Calculated properties

| Crystal | Space group | Case | Method | Remark | Conduction-band effective mass [mₑ] |
|---|---|---|---|---|---|
| monoclinic gallium monotelluride | C2/m | 2D form, N = 2 layers | LDA | - | 0.24 |
| Ga4InAlAs6 | C222 | - | rSCAN | - | 0.04 |
| NaGaF4 | Cmcm | - | PBEsol | - | 0.54 |
| SnGe2O6 | C2 | - | PBEsol | - | 0.38 |
| ZrGeSi4N8 | Pm | - | GFN1-xTB (tight binding) | doubtful | 3.62 |
| r-BN | R3m | sheet, 2 layers | LDA | - | 0.50 |
| Cd10SeSTe8 | Pm | - | r²SCAN | - | 0.10 |
| Na3K2Cl5 | I4/mmm | - | PBE+D3 | - | 0.43 |
| MoW2S5Se | Cm | 2D form, 1L | PBE+D3(BJ) | - | 0.42 |
| zirconium orthogermanate (ZrGeO4) | Cmmm | - | PBEsol | - | 0.37 |
| Sn4Ge8Se3STe8 | P3m1 | - | RPBE | - | 0.29 |
| TiHfPb2O6 | I4/m | - | PBE | doubtful | 0.87 |
| Mo2SSe2Te | P21/m | 2D form, N = 2 layers | PBE | - | 0.62 |
| NbLaPb2S6 | Pmm2 | - | PBEsol | doubtful: the gap is so narrow that the bands may be inverted | 0.38 |
| Al4GaP5 | I-4 | - | PBE | doubtful | 0.34 |
| SnGeSi4O12 | C222 | - | optB86b-vdW | - | 0.80 |
| Cs2AlGaS4 | C2 | - | PBEsol | - | 0.36 |
| SnHf2SiO8 | I-4m2 | - | r²SCAN | - | 0.58 |
| Y2Zr2O7 | Fd-3m | - | r²SCAN | - | 0.75 |
| beta-gallium monoselenide | - | 2D form, N = 3 layers | r2SCAN+D3(BJ) | doubtful | 0.15 |
| Bi3Cu4SbS8 | Pm | - | r²SCAN | - | 0.50 |
| BiAlSc2O6 | R3 | - | SCAN | - | 0.76 |
| Zn4MgCd3S5Se3 | Cm | - | PBE | - | 0.13 |
| Ge2HfSi3N8 | Pm | - | PBEsol | - | 0.43 |
| 2H-CdI2 | P-3m1 | sheet, 1 layer | PBEsol+D3(BJ) | - | 0.44 |
| GaAl2B3N3As3 | P-62m | - | optB88-vdW | - | 0.28 |
| PtSn2SSe5 | Cm | - | PBE+D3(BJ) | - | 0.37 |
| Zn2CdMgSeS3 | Cm | - | PBEsol | - | 0.16 |
| Bi2Ca4O | I4/mmm | - | PBE | - | 0.22 |
| Zn2MgSrRb4F12 | I4/mmm | - | PBEsol | - | 0.54 |
| Ti2N2O | Cmc21 | - | PBE | - | 0.94 |
| AlGa5P2As4 | P1 | - | r²SCAN | - | 0.11 |